Simulation summary

DFT (r2SCAN) gives Sc8PSe3S3 in R-3m a hyperbolic window width of 0.00 eV and an average interband ε₂ between 800 and 2500 nm of 26.
r2SCAN with spin–orbit coupling predicts that LiCa3Si2N5 in C2/c has a hole-band spin splitting of 0.00 meV, a spin-splitting coefficient αVB of 0.00 eV Å, a conduction-band spin splitting of 0.00 meV and a conduction-band spin-splitting constant α of 0.00 eV Å.